Simulation summary

SrPd2In5 in Immm was studied in r²SCAN, where its resistivity rise at 300 K equals 0.34 % per K, its resistivity at 77 K equals 3.2 μΩ cm, its resistivity of 8nm wire along best of three axes at 300 K equals 34 μΩ cm, its current weighted mean free path at 300 K equals 14 nm, its Drude lifetime at 300 K equals 14 fs and its electronic thermal conductivity by Wiedemann Franz at 300 K equals 48 W/(m K).
Within r²SCAN, SmPtAs in P6_3/mmc is found to have a resistivity rise at 300 K of 0.35 % per K, a resistivity at 77 K of 11 μΩ cm, a resistivity of 8nm wire along best of three axes at 300 K of 81 μΩ cm, a current weighted mean free path at 300 K of 8.0 nm, a Drude lifetime at 300 K of 14 fs and an electronic thermal conductivity by Wiedemann Franz at 300 K of 14 W/(m K).
Within r²SCAN, 1T-RhTe2 is found to have a resistivity rise at 300 K of 0.35 % per K, a resistivity at 77 K of 7.6 μΩ cm, a resistivity of 8nm wire along best of three axes at 300 K of 46 μΩ cm, a current weighted mean free path at 300 K of 4.2 nm, a Drude lifetime at 300 K of 5.2 fs and an electronic thermal conductivity by Wiedemann Franz at 300 K of 20 W/(m K).
Within PBEsol+SOC, Sc5Sb4Te in I4/m is found to have a resistivity rise at 300 K of 0.37 % per K, a resistivity at 77 K of 2.7 μΩ cm, a resistivity of 8nm wire along best of three axes at 300 K of 36 μΩ cm, a current weighted mean free path at 300 K of 14 nm, a Drude lifetime at 300 K of 22 fs and an electronic thermal conductivity by Wiedemann Franz at 300 K of 38 W/(m K).
Within r²SCAN, PrNiGa2 in Cmmm is found to have a resistivity rise at 300 K of 0.35 % per K, a resistivity at 77 K of 7.5 μΩ cm, a resistivity of 8nm wire along best of three axes at 300 K of 35 μΩ cm, a current weighted mean free path at 300 K of 3.8 nm, a Drude lifetime at 300 K of 6.5 fs and an electronic thermal conductivity by Wiedemann Franz at 300 K of 19 W/(m K).
Within r²SCAN, Nb3AsTe3 in P6_3/m is found to have a resistivity rise at 300 K of 0.36 % per K, a resistivity at 77 K of 23 μΩ cm, a resistivity of 8nm wire along best of three axes at 300 K of 100 μΩ cm, a current weighted mean free path at 300 K of 4.0 nm, a Drude lifetime at 300 K of 13 fs and an electronic thermal conductivity by Wiedemann Franz at 300 K of 5.3 W/(m K).
Within r²SCAN, BaPt2Al5 in Immm is found to have a resistivity rise at 300 K of 0.35 % per K, a resistivity at 77 K of 5.4 μΩ cm, a resistivity of 8nm wire along best of three axes at 300 K of 33 μΩ cm, a current weighted mean free path at 300 K of 8.3 nm, a Drude lifetime at 300 K of 7.8 fs and an electronic thermal conductivity by Wiedemann Franz at 300 K of 26 W/(m K).
CsCl-type LuHg in Pm-3m was studied in r²SCAN, where its resistivity rise at 300 K equals 0.34 % per K, its resistivity at 77 K equals 4.6 μΩ cm, its resistivity of 8nm wire along best of three axes at 300 K equals 28 μΩ cm, its current weighted mean free path at 300 K equals 6.3 nm, its Drude lifetime at 300 K equals 7.9 fs and its electronic thermal conductivity by Wiedemann Franz at 300 K equals 36 W/(m K).
LiCaPb in P-6m2 was studied in PBEsol+SOC, where its resistivity rise at 300 K equals 0.36 % per K, its resistivity at 77 K equals 15 μΩ cm, its resistivity of 8nm wire along best of three axes at 300 K equals 110 μΩ cm, its current weighted mean free path at 300 K equals 5.6 nm, its Drude lifetime at 300 K equals 14 fs and its electronic thermal conductivity by Wiedemann Franz at 300 K equals 9.6 W/(m K).
Sc5Ge3 in P6_3/mcm was studied in r²SCAN, where its resistivity rise at 300 K equals 0.38 % per K, its resistivity at 77 K equals 11 μΩ cm, its resistivity of 8nm wire along best of three axes at 300 K equals 110 μΩ cm, its current weighted mean free path at 300 K equals 4.7 nm, its Drude lifetime at 300 K equals 19 fs and its electronic thermal conductivity by Wiedemann Franz at 300 K equals 8.5 W/(m K).
Within r²SCAN, Sc5Ni4Ga in P4/mmm is found to have a resistivity rise at 300 K of 0.35 % per K, a resistivity at 77 K of 3.1 μΩ cm, a resistivity of 8nm wire along best of three axes at 300 K of 19 μΩ cm, a current weighted mean free path at 300 K of 6.0 nm, a Drude lifetime at 300 K of 11 fs and an electronic thermal conductivity by Wiedemann Franz at 300 K of 44 W/(m K).
Within r²SCAN, ZrRu2 in P6_3/mmc is found to have a resistivity rise at 300 K of 0.36 % per K, a resistivity at 77 K of 19 μΩ cm, a resistivity of 8nm wire along best of three axes at 300 K of 98 μΩ cm, a current weighted mean free path at 300 K of 1.4 nm, a Drude lifetime at 300 K of 5.1 fs and an electronic thermal conductivity by Wiedemann Franz at 300 K of 6.3 W/(m K).